Formula, Space group, System, Theory, "r_min(Ti–Al), charge state q = +2 [angstrom]", "r_min(Ti–Al), charge state q = +1 [angstrom]"
Al8SbAs7, F-43m, "interstitial Ti, an ordered alloy", DD-RSH-CAM, 2.70, 2.65